Simulation summary

When gaseous Ta(NtBu)(NMe2)2 (name: (tert-butylimido)bis(dimethylamido)tantalum) is calculated with G0W0@ωB97X-D3(BJ)//ωB97X-D3(BJ) (remark: not checked against measurements), the binding energy of occupied level 25 (counted from the highest, with levels of like energy grouped) is 25.9 eV and the binding energy of occupied level 26 (counted from the highest, with levels of like energy grouped) is 27.2 eV. When gaseous SiF2(NEt2) (name: (diethylamido)difluorosilicon) is calculated with G0W0@ωB97X-D3(BJ)//ωB97X-D3(BJ) (remark: not checked against measurements), the binding energy of occupied level 25 (counted from the highest, with levels of like energy grouped) is 24.8 eV, the binding energy of occupied level 26 (counted from the highest, with levels of like energy grouped) is 28.3 eV and the binding energy of occupied level 27 (counted from the highest, with levels of like energy grouped) is 37.0 eV. We ran G0W0@ωB97X-D3(BJ)//ωB97X-D3(BJ) on gaseous RuH(iPr-amd)(CO)2 (name: dicarbonyl(N,N'-diisopropylacetamidinato)hydridoruthenium) (remark: not checked against measurements) and found that its binding energy of occupied level 25 (counted from the highest, with levels of like energy grouped) is 20.2 eV, its binding energy of occupied level 26 (counted from the highest, with levels of like energy grouped) is 22.3 eV, its binding energy of occupied level 27 (counted from the highest, with levels of like energy grouped) is 23.5 eV, its binding energy of occupied level 28 (counted from the highest, with levels of like energy grouped) is 25.0 eV, its binding energy of occupied level 29 (counted from the highest, with levels of like energy grouped) is 26.7 eV and its binding energy of occupied level 30 (counted from the highest, with levels of like energy grouped) is 28.9 eV. We ran G0W0@ωB97X-D3(BJ)//ωB97X-D3(BJ) on gaseous Co(acac)2 (name: bis(acetylacetonato)cobalt) (remark: not checked against measurements) and found that its binding energy of occupied level 25 (counted from the highest, with levels of like energy grouped) is 14.2 eV, its binding energy of occupied level 26 (counted from the highest, with levels of like energy grouped) is 14.3 eV, its binding energy of occupied level 27 (counted from the highest, with levels of like energy grouped) is 14.5 eV, its binding energy of occupied level 28 (counted from the highest, with levels of like energy grouped) is 14.9 eV, its binding energy of occupied level 29 (counted from the highest, with levels of like energy grouped) is 15.0 eV and its binding energy of occupied level 30 (counted from the highest, with levels of like energy grouped) is 15.2 eV. We ran G0W0@ωB97X-D3(BJ)//ωB97X-D3(BJ) on gaseous Ir(Me-amd)(CO)2 (name: dicarbonyl(N,N'-dimethylacetamidinato)iridium) (remark: not checked against measurements) and found that its binding energy of occupied level 25 (counted from the highest, with levels of like energy grouped) is 29.5 eV and its binding energy of occupied level 26 (counted from the highest, with levels of like energy grouped) is 34.1 eV. We ran G0W0@ωB97X-D3(BJ)//ωB97X-D3(BJ) on gaseous Rh(acac)2 (name: bis(acetylacetonato)rhodium) (remark: not checked against measurements) and found that its binding energy of occupied level 25 (counted from the highest, with levels of like energy grouped) is 17.0 eV, its binding energy of occupied level 26 (counted from the highest, with levels of like energy grouped) is 18.0 eV, its binding energy of occupied level 27 (counted from the highest, with levels of like energy grouped) is 19.2 eV, its binding energy of occupied level 28 (counted from the highest, with levels of like energy grouped) is 22.5 eV, its binding energy of occupied level 29 (counted from the highest, with levels of like energy grouped) is 23.8 eV and its binding energy of occupied level 30 (counted from the highest, with levels of like energy grouped) is 24.5 eV. We ran G0W0@ωB97X-D3(BJ)//ωB97X-D3(BJ) on gaseous Fe(acac)2 (name: bis(acetylacetonato)iron) (remark: not checked against measurements) and found that its binding energy of occupied level 25 (counted from the highest, with levels of like energy grouped) is 14.5 eV, its binding energy of occupied level 26 (counted from the highest, with levels of like energy grouped) is 14.9 eV, its binding energy of occupied level 27 (counted from the highest, with levels of like energy grouped) is 15.0 eV, its binding energy of occupied level 28 (counted from the highest, with levels of like energy grouped) is 15.2 eV, its binding energy of occupied level 29 (counted from the highest, with levels of like energy grouped) is 16.1 eV and its binding energy of occupied level 30 (counted from the highest, with levels of like energy grouped) is 16.2 eV. When gaseous IrCp(CO)(PMe3) (name: carbonyl(cyclopentadienyl)(trimethylphosphine)iridium) is calculated with G0W0@ωB97X-D3(BJ)//ωB97X-D3(BJ) (remark: not checked against measurements), the binding energy of occupied level 25 (counted from the highest, with levels of like energy grouped) is 27.0 eV and the binding energy of occupied level 26 (counted from the highest, with levels of like energy grouped) is 32.7 eV.